We ran MACE-MPA-0 (machine-learned potential) on Pt3Ni3Ge4 (Cm) and found that its K0 is 149 GPa.

We ran hybrid DFT (HSE06) on Mo2Ag2NiAl3 (P4mm) (remark: doubtful: the run may have ended in a false, metastable or unconverged electronic or spin state) and found that its K0 is 112 GPa.

We ran MACE-MPA-0 (machine-learned potential) on Ca4AgGeN2 (Amm2) and found that its K0 is 52 GPa.

When LaAu (R-3m) is calculated with DFT (PBEsol), the K0 is 65 GPa.

We ran SevenNet-l3i5 (machine-learned potential) on MgZrNi4 (F-43m) and found that its K0 is 169 GPa.

We ran DFT (PBEsol) on CdCu2I4 (I-42m) and found that its K0 is 21 GPa.

We ran PET-OMAD-S (machine-learned potential) on ordered In0.4Ga0.6P0.6Sb0.4 (R3m) and found that its K0 is 57 GPa.

When TiAg3 (P4/nmm) is calculated with EAM (force field), the K0 is 99 GPa.

We ran DFT (PBEsol) on Hf3Zr3PtPd (R3) and found that its K0 is 140 GPa.

We ran PET-OMat-S (machine-learned potential) on Mg2Pt9Pd (P4/mmm) and found that its K0 is 192 GPa.

When NbW2Ge2Si4 (Fmm2) is calculated with DFT (r2SCAN), the K0 is 201 GPa.

When BePbN2 (I-42d) (with the lattice vectors of BeGeN2) is calculated with MACE-MPA-0 (machine-learned potential), the K0 is 353 GPa.

When PdCo2Si4 (R-3m) is calculated with MACE-MPA-0 (machine-learned potential), the K0 is 150 GPa.

We ran DFT (PBEsol) on Ti2Zr2O (P4/mmm) and found that its K0 is 148 GPa.

When Sc4RhCo2Cd (R-3m) is calculated with PET-OMat-S (machine-learned potential), the K0 is 100 GPa.

When SrOs2O6 (P6_3/mcm) is calculated with N12, the K0 is 103 GPa.

When Gd3O2F4 (I4/mmm) is calculated with DFT (r2SCAN), the K0 is 137 GPa.

We ran PET-OMat-S (machine-learned potential) on ordered YHf0.5Zr0.5Rh6 (I4/mmm) and found that its K0 is 171 GPa.

When IrAgS4 (P2/m) is calculated with DFT (PBEsol), the K0 is 61 GPa.

We ran DFT-LDA on Fe2Co2Al (R-3m) and found that its K0 is 218 GPa.

We ran MACE-MPA-0 (machine-learned potential) on MgBeSi2As4 (I-4) and found that its K0 is 71 GPa.

We ran PET-MAD-S 1.6+D3(BJ) (machine-learned potential) on Bi2Te2ICl (P3m1) and found that its K0 is 22 GPa.

When SrRh6Sn3Bi (P-6m2) is calculated with PET-OMAD-S (machine-learned potential), the K0 is 143 GPa.

When Ti6RhPd (Pm-3) is calculated with DFT (PBEsol), the K0 is 156 GPa.